At the HSE06 level, Re8Ca4SrBa3O24 in Pmm2 shows a highest magnetic moment on any atom of 1.32 μB, a μ_0M_s of 0.00 T and an energy change from FM to the most stable non-FM ordering of -392 meV per magnetic atom.